Calculated properties

[r²SCAN+rVV10 on rev-vdW-DF2 geometries] bare Ag(111) substrate, ordered monolayer of the thiol C11H24S (R-SH → RS* + ½ H2, R = undecyl), 3.97 molecules per square nanometre, with 2 in the computational cell (remark: not checked against measurements): work function of the surface without the monolayer = 4.55 eV
[r²SCAN+rVV10 on rev-vdW-DF2 geometries] bare Cu(111) substrate, ordered monolayer of the thiol C11H25NS (R-SH → RS* + ½ H2, R = 11-aminoundecyl), 3.64 molecules per square nanometre, with 1 in the computational cell (remark: not checked against measurements): work function of the surface without the monolayer = 4.95 eV
[r²SCAN+rVV10 on rev-vdW-DF2 geometries] bare Mo(110), ordered monolayer of the carboxylic acid C13H10O2 (R-COOH → RCOO* + ½ H2, R = biphenyl-4-yl), 4.09 molecules per nm², 2 per cell (remark: not checked against measurements): work function of the surface without the monolayer = 4.77 eV
[optB88-vdW on rev-vdW-DF2 geometries] bare TiN(100), ordered monolayer of the phosphonic acid C4H11O3P (R-PO(OH)2 → RPO3H* + ½ H2, R = butyl), 3.74 molecules per nm², 1 per cell (remark: not checked against measurements; noisy by about 0.05 eV): work function of the surface without the monolayer = 3.20 eV
[optB88-vdW on rev-vdW-DF2 geometries] bare Ru(0001) substrate, ordered monolayer of the phosphonic acid C6H7O3P (R-PO(OH)2 → RPO3* + H2, R = phenyl), 4.54 molecules per square nanometre, with 2 in the computational cell (remark: not checked against measurements; noisy by about 0.05 eV): work function of the surface without the monolayer = 5.32 eV
[r²SCAN+rVV10 on rev-vdW-DF2 geometries] bare Au(111) substrate, ordered monolayer of the thiol C12H10S (R-SH → RS* + ½ H2, R = biphenyl-4-yl), 3.92 molecules per square nanometre, with 2 in the computational cell (remark: not checked against measurements; without the herringbone reconstruction): work function of the surface without the monolayer = 5.30 eV
[optB88-vdW on rev-vdW-DF2 geometries] bare W(110) substrate, ordered monolayer of the thiol C4H10S (R-SH → RS* + ½ H2, R = butyl), 4.04 molecules per square nanometre, with 2 in the computational cell (remark: not checked against measurements; noisy by about 0.05 eV): work function of the surface without the monolayer = 5.07 eV